crystal; symmetry; case; theory; remark; result
Si4O5N2 (amorphous); -; reaction Si-N + H2 → Si-H + H-N of one molecule with one Si-N bond, at the TS, attacked Si[2O, 2N] on a representative 1.74 Å bond, leaving N[3Si] at 115° and 126° to the bond; r²SCAN+rVV10; "a learned potential made the glass; the highest of 3 saddles"; "net charge on the attacked Si by Bader partitioning 3.12 e; partial charge (Bader) on the leaving N -2.01 e; partial charge (Bader) on the attacking H of the molecule -0.68 e; AIM charge on the hydrogen atom being transferred 0.45 e"
hydroxylated α-Al2O3(0001) slab carrying 15.3 bridging OH groups per square nanometer of surface; -; "Cl atom (in Cl3W; bonded to W; accepting an H bond from O; one of 3 alike) of the adsorbed product of the step O-H* + O-WCl4* → (O)2WCl3* + HCl (earlier: WCl5 binds at O-H and loses Cl as HCl), surface coverage 0.73 nm⁻²"; HSE06 ΔSCF on r²SCAN+rVV10 geometries; "not checked against measurements; the product may have lower forms; less sure, as electrons probably drifted into a level that the hole pulls down"; Cl 2p3/2 binding energy shift relative to Cl bonded to H in gas-phase HCl -5.03 eV
HfAl2O5 (amorphous); -; reaction Al-O + HCl → Al-Cl + H-O of one molecule with one Al-O bond, average of 3 typical bonds; rev-vdW-DF2 on r²SCAN+rVV10 geometries; "the same calculation in r2SCAN+rVV10 missed its lab check on reaction energies; a learned potential made the glass; the search is unsure in glasses with a metal; many such bonds gave no path; at some sites the attacked bond doesn't fully break; at some sites it includes a lasting rearrangement of the glass"; reaction energy relative to the gas-phase molecule and the pristine glass (negative = exothermic) 2.08 eV
F-terminated Si(100)-(2×1) (one F per dimer atom); -; etch step (*Si)2(*SiF)SiF + Cl2(g) → (*Si)2SiClF + *SiClF (Cl2 breaking the Si-Si dimer bond), lateral cell size: 1.18 nm²; RPBE//r²SCAN+rVV10; "not checked against measurements; the molecule's second half may instead land elsewhere or escape"; reaction energy ΔE_r (product relative to isolated reactants) -2.51 eV
B1 magnesium monoxide; -; missing Mg atom adjacent to Ga incorporated on the Mg sublattice (VMg–GaMg), charge +2, spin 3/2, about C2v symmetry, nucleus: O with 6 Mg at 2.07 to 2.16 Å, 2.93 Å from the atom with the most spin, mean of 4 alike; DD-PBE0 on HSE06 geometries; -; "Fermi contact hyperfine coupling a_iso of ¹⁷O -0.96 MHz; ¹⁷O dipolar hyperfine coupling T (A∥ = a_iso + 2T) -1.62 MHz; ¹⁷O NQCC -0.69 MHz; Voronoi atomic spin population ρ 0.025 electrons"
ordered Hf0.5Zr0.5O2; Pc; Co incorporated on the Hf sublattice (CoHf), polar orthorhombic phase, Hf and Zr in alternate (001) planes, charge -1, spin 2, about C1 symmetry, nucleus: Zr with 7 O at 2.00 to 2.29 Å, 3.54 Å from the atom with the most spin; PBEsol on HSE06 geometries; "not checked against measurements; the sign means little, as η is near 1"; ⁹¹Zr nuclear quadrupole coupling constant (NQCC) -23.0 MHz
otherwise H-covered diamond(110); -; reaction H(g) + SiH2Cl* → SiH2* + HCl(g) (abstraction by a radical) at a surface C atom, a neighbouring C bears H, 1.07 nm² cell; transition-state theory on ωB97M-V//r²SCAN+rVV10; r2SCAN+rVV10 missed its lab check on barriers; "log rate (base 10, s⁻¹ per free site) with the gas at 1 Torr as the initial state, at 700 °C 2.0; log rate (base 10, s⁻¹ per free site) with the gas at 1 Torr as the initial state, at 900 °C 2.6; log rate (base 10, s⁻¹ per free site) with the gas at 1 Torr as the initial state, at 1100 °C 3.1"
wurtzite ZnO; P63mc; N on O's site next to a vacancy of Zn, net spin 2 μB at charge -1 and 1 μB at charge -2; HISS; "one charge is never the lowest (negative U); from an extrapolated curve; such barriers missed their lab check, and real ones can be far lower"; E_b,p (classical, CC diagram, q = -2 before capture) 0.52 eV
monoclinic ZrO2; P21/c; Ge on Zr's site next to Mg on Zr's site, charge -1, spin 1/2, about C1 symmetry, nucleus: Zr with 7 O at 2.05 to 2.31 Å, 3.64 Å from the atom with the most spin; DD-PBE0 on HSE06 geometries; "this charge is never the stable one; the isotropic part lacks core polarization"; ⁹¹Zr anisotropic hyperfine coupling constant b (A∥ = a + 2b) -1.06 MHz
the reaction CH3CH2OH* + F* → CH3CH2O* + HF* on Ru(0001) precovered with 11.8 F per nm²; -; 1.02 nm² cell; harmonic transition-state theory on optB88-vdW//rev-vdW-DF2; the same calculation in rev-vdW-DF2 missed its lab check on clean surfaces' barriers; "log10 of the forward rate coefficient in s⁻¹ per surface site at 200 °C, for unit coverages of the reactants 0.4; log10 of the forward rate coefficient in s⁻¹ per surface site at 300 °C, for unit coverages of the reactants 2.6; log10 of the forward rate coefficient in s⁻¹ per surface site at 400 °C, for unit coverages of the reactants 4.2"
NiSi(010) (clean surface, Pnma indexing, b = shortest axis); -; "N atom (bonded to 2 C and Ta; N-C 1.45 to 1.46 Å, N-Ta 2.05 Å) of intact adsorbed Ta(NMe2)5, surface coverage 0.44 nm⁻²"; RPBE ΔSCF on r²SCAN+rVV10 geometries; "not checked against measurements; the thin slab distorts; the surface is metastable, as it has a lower form; at best metastable, as a reacted form is lower; a charge-transfer final state, so the main line may lie higher"; core-level N 1s binding-energy shift (relative to N bonded to 2 C and Ta in gaseous Ta(NMe2)5, a mean over 5 such atoms, after adding the adsorbate-free surface's work function) 0.52 eV
amorphous In-Ga-O with In:Ga = 2:1; -; "O atom (bonded to 2 In and 1 Ga; 3.05 Å from the defect) at an O vacancy holding two H (charge 0; as two H on metals; the missing O was bonded to 1 In and 2 Ga; nearest metals Ga at 2.0 Å, Ga at 2.1 Å, In at 2.4 Å, In at 2.9 Å and Ga at 3.6 Å)"; r2SCAN meta-GGA; "such values missed their lab check; a learned potential made the glass"; "electric quadrupole coupling constant C_Q of the O-17 nucleus 4.64 MHz; η (EFG) 0.58"
entrance-channel complex of the gas-phase ReCl5 + SiH2I2 → ReCl4I + SiH2ClI exchange reaction; -; spin triplet; ωB97X-V; -; "overall charge on the first reactant's atoms by Hirshfeld (stockholder) partitioning -0.19 e; total spin population on the atoms of the first reactant 2.00"
gas-phase dissociative ionization e⁻ + YCp2H → YCp2 + H⁺ + 2 e⁻; -; -; r²SCAN-D4//ωB97X-D3(BJ); not checked against measurements; thermochemical threshold at 0 K 16.69 eV
amorphous HfO2 with 6.7 F per nm²; -; "C atom (bonded to H, 2 C and Ru; one of 7 alike) of intact adsorbed Ru(EtCp)2, coverage 0.84 per nm²"; PBEsol ΔSCF on r²SCAN+rVV10 geometries; "its lab check passed, but had no case like this; one small patch, and a learned potential made the glass; the surface is metastable, as it has a lower form"; C 1s binding energy (referenced to the vacuum level of the adsorbate-free surface, calibrated to one measured line) 290.13 eV
Mo(CO)6 adsorbed on an α-cristobalite SiO2(101) slab carrying 4.9 F per nm²; -; undissociated, 0.61 molecules/nm²; CCSD(T)-corrected RPA+rSE//r²SCAN+rVV10; "not checked against measurements; the cluster correction is less sure than usual"; electronic adsorption energy ΔE_ads, exothermic negative -0.45 eV
m-HfO2(001) on a-SiO2; -; "Si atom (bonded to 4 O at 1.58 to 1.79 Å; 2.3 Å from the defect's centre; 6.2 Å into the amorphous SiO2 from the other interface) at an O vacancy (charge +2; 6.2 Å into the amorphous SiO2 from the interface) in a stack"; HSE06 ΔSCF; "atoms' shifts narrowly missed their lab check; one small model of the interface; includes a wider rearrangement of the stack; not converged with the cell's size; the frozen core made Si's shifts 12% too large in test molecules"; Si 2p XPS peak shift toward higher binding energy from the average position inside the amorphous SiO2 before the defect is introduced 1.48 eV
ZrSiO4; I41/amd; Pd on Si's site; HSE06 hybrid DFT; "less sure for a partly filled d or f shell; the host's gap may be too narrow"; "(+/0) level relative to the valence band maximum 1.07 eV; (+/0) level's depth below the conduction band minimum 5.38 eV; (0/-) level relative to the valence band maximum 2.17 eV; (0/-) level's depth below the conduction band minimum 4.29 eV; (-/2-) level relative to the valence band maximum 3.41 eV; (-/2-) level's depth below the conduction band minimum 3.05 eV"
germanium-I; -; substitutional S adjacent to substitutional P (SGe–PGe), at the measured lattice, charge +1, C3v symmetry, local vibrational mode: the 2nd highest of 2, 2-fold degenerate; RPBE; -; harmonic wavenumber for a supercell of 64 lattice sites with single-k-point sampling 304 1/cm
(0001) surface of β-Si3N4 covered with NH2 (6.0 nm⁻²) and NH (6.0 nm⁻²); -; "reaction N-Ta(NH2)2(NMe2)2* + NH3 → N-Ta(NH2)3(NMe2)* + HNMe2 (co-reactant's ligand exchange; following N-H* + Ta(NMe2)5 → N-Ta(NMe2)4* + HNMe2 and then N-Ta(NMe2)4* + NH3 → N-Ta(NH2)(NMe2)3* + HNMe2 and then N-Ta(NH2)(NMe2)3* + NH3 → N-Ta(NH2)2(NMe2)2* + HNMe2; the grafted Ta is bonded to one NH of the surface), computational cell spanning 1.50 nm^2"; r²SCAN+rVV10; -; "ZPE contribution to E_a (from the adsorbed state) -0.10 eV; change in zero-point energy from the separated reactants to the transition state -0.03 eV; ΔZPE of adsorption prior to reaction 0.07 eV; zero-point energy correction to the reaction energy (separated reactants to separated products) 0.10 eV"
GaAl3P4; P-43m; Pt on Al's site, an ordered alloy; HSE06 hybrid DFT; "spin-orbit coupling matters here, and is left out; less sure for a partly filled d or f shell; a charge may not be stable"; "(2+/+) level relative to the valence band maximum 0.01 eV; (2+/+) level's depth below the conduction band minimum 2.30 eV"
Ir; Fm-3m; solute Si on the (111) surface, unreconstructed, with the B step (close-packed, with a triangular microfacet), on the vicinal (332) surface with terraces 12.5 Å wide, one Si per 8.1 Å of step, with Si in place of a step-edge Ir atom; DFT (PBEsol); -; "vertical distance above the unrelaxed step edge -0.21 angstrom; lateral offset from the unrelaxed step edge toward the lower terrace -0.24 angstrom; shortest silicon-iridium distance 2.45 angstrom"
rutile germanium oxide; P42/mnm; Hg incorporated on the Ge sublattice (HgGe), charge +1, spin 1/2, about D2h symmetry, nucleus: Ge with 6 O at 1.86 to 1.94 Å, 3.49 Å from the atom with the most spin, mean of 4 alike; DD-PBE0 on HSE06 geometries; -; "e²qQ/h of ⁷³Ge 18.9 MHz; Voronoi atomic spin population ρ 0.000 electrons"
zinc-blende aluminium arsenide; F-43m; missing As atom (VAs), total spin moment of 0 μB in the +1 charge state and 1 μB in the 0 charge state; HSE06 hybrid DFT; "one charge is never the lowest (negative U); the carrier changes its orbital on the way; such barriers missed their lab check, and real ones can be far lower"; "electron capture barrier from Marcus theory (initial charge state +1) 0.01 eV; ΔE_b for h⁺ capture (Marcus), initial charge state 0 0.31 eV"